When orthorhombic ordered InP0.2As0.8 (Imm2) (+2.25% (100) biaxial strain, out-of-plane dimension fixed) is calculated with PBEsol0 (remark: doubtful: the k-mesh, or the interpolation on it, may be too coarse), the calculated E_gap is 0.70 eV. We ran PBEsol on orthorhombic AcNaPb2S4 (Cmme) and found that its calculated E_gap is 1.19 eV. We ran r2SCAN on monoclinic KNaNb2S6 (Cm) and found that its calculated E_gap is 0.24 eV. We ran HSE06 on rhombohedral AgCl6Cu (R-3) and found that its calculated E_gap is 0.00 eV. When cubic LiNiScSi (F-43m) is calculated with SCAN, the calculated E_gap is 0.81 eV. We ran HSE06 on Sn2CdZnSe4 (I-42m) and found that its calculated E_gap is 0.82 eV. When hexagonal CoKO2 (P63/mmc) is calculated with PBEsol, the calculated E_gap is 0.89 eV. When tetragonal Ag2Ca3Ga (P4/mmm) (-2% equibiaxial strain in (100)) is calculated with HSE06, the calculated E_gap is 0.00 eV. We ran PBEsol on cubic CaF6In (Fm-3m) (+1.5% equibiaxial strain in (001)) and found that its calculated E_gap is 0.00 eV. We ran LDA on tetragonal Ge2Pd2U (I4/mmm) and found that its calculated E_gap is 0.00 eV. We ran OFR2 on tetragonal Cs2FeH4 (I4/mmm) and found that its calculated E_gap is 0.00 eV. In the lab, F3Gd (Pnma) shows a band gap of 11.0 eV (film). We ran PBEsol+U+SOC on hexagonal F3Gd (P63/mmc) and found that its calculated E_gap is 6.89 eV.